First-principles data

1. WN2 (space group P-6m2), (11-20) surface, 5.8 Å film: SevenNet-l3i5+D3(BJ) (machine-learned potential) E_surf 2.88 J m-2
2. Hf₂VRh (space group P4/mmm, no. 123): CHGNet 0.3.0 (machine-learned potential) mean atomic volume 17.6 Å³/atom
3. Pb₄Sn₂Se₄TeS (space group Amm2, no. 38): MACE-MPA-0 (machine-learned potential) mean atomic volume 30.1 Å³/atom
4. zincblende carborundum, (110) surface, 4.6 Å thick hydrogen-passivated film: vdW-DF calculated direct gap Eg,dir 3.205 eV; vs observed: bulk SiC (3C, F-43m): smallest direct gap = 6.0 eV (298 K)
5. Ba₄ZnCd₃O₄Se₄ (space group Pm, no. 6): DFT-PBE me* 0.28 m₀
6. rutile vanadium(IV) oxide: DFT-PBE D(E) averaged from about 0.2 eV below to about 0.2 eV above EF 0.514 states/eV per atom, spin polarisation of the electronic states near the Fermi level 96.53 %, maximum local spin moment 1.051 μB
7. Bi2Se2Te, sheet: DFT-PBE VBM depth below vacuum 5.95 eV
8. ordered PdTe₀.₅Se₁.₅ (space group Pc, no. 7), neutral V_Pd center (next to 4 Se and 2 Te), 24-atom simulation cell: rev-vdW-DF2 D(E) averaged from about 0.4 eV below to about 0.4 eV above EF 0.580 states/eV per atom
9. WC-type NbN (space group P-6m2), Ta substituting for Nb, 1 in 18: DFT-PBEsol D(E) averaged from about 0.4 eV below to about 0.4 eV above EF 0.154 states/eV per atom
10. zinc monoxide, (10-10) surface, 11.4 Å thick layer: DFT (LDA) electron affinity (EA) 5.38 eV; vs observed: electron affinity = 4.6 eV (single crystal, (10-10) face, sputtered and annealed, extrapolated to time zero after annealing, ARUPS)
11. NbMo₂Al (space group Ama2, no. 40): PET-MAD-S 1.6 (machine-learned potential) G_Hill 109.3 GPa, Hill-averaged Young's modulus 271.9 GPa, Poisson's ratio from the Hill-averaged bulk and shear moduli 0.243
12. ordered Ge₀.₅Si₀.₅O₂ (space group Cmmm, no. 65), (100) surface, 9.2 Å thick layer: PBE+D3 calculated band gap Eg 1.97 eV
13. Cd₂ZnS₂Se (space group Cm, no. 8), (010) surface, 4.0 Å thick layer: PET-MAD-S 1.6 (machine-learned potential) E_surf 0.35 J m-2
14. tantalum tetratelluride (space group P4/mcc, no. 124), (110) surface, 14.1 Å thick layer: DFT-PBE workfunction 3.93 eV
15. ordered PtIn₁.₅Ga₀.₅ (space group P-4m2, no. 115): AM05 D(E) averaged from about 0.4 eV below to about 0.4 eV above EF 0.402 states/eV per atom
16. Al4BAs5 (space group Imm2): SevenNet-0 (machine-learned potential) polycrystalline transverse sound velocity 2.953 km s⁻¹, θD from elastic constants 353.4 K